When the band of the rock of SH2 bonded to Zn (mixed with the bend of SH bonded to Zn; the lower in wavenumber of 2 such; 3 modes per cell) on H2S/zb-ZnS(110) (one molecule per top-layer Zn, 1/3 dissociated into SH and H) (cell area 1.2 nm²) is calculated with PBEsol, the intensity-weighted mean harmonic frequency is 626 1/cm.
We ran r2SCAN on a nearest-neighbor N_{O}–N_{O} pair in indium gallium zinc oxide (InGaZnO4) (space group P2/m) (Ga and Zn ordered in rows, charge +3, C1 symmetry, local vibrational mode: the only one found about its light atoms, mainly a stretch of N-N) (remark: its lab check passed, but had no case like this; further local modes may be missing) and found that its harmonic wavenumber is 1884 1/cm and its harmonic frequency with ¹⁵N substituted for ¹⁴N at both N atoms of the defect is 1820 1/cm.
We ran PBEsol on the band of the antisymmetric Hf-Cl stretch of Cl bonded to Hf (2 modes per cell) at the reacting site after the step C-H* + HfCl4 → C-HfCl3* + HCl on H-passivated diamond(111) with a single H on each top-layer C (cell area 0.9 nm²) (remark: the product may have lower forms) and found that its intensity-weighted mean harmonic frequency is 369 1/cm.
We ran RPBE at r²SCAN's lattice on a nearest-neighbor H_{i}–Cd_{Ga} pair in wurtzite GaN (charge 0, Cs symmetry, local vibrational mode: the 3rd highest of 4, a bend or wag of H across its bond to N) and found that its harmonic wavenumber is 960 1/cm.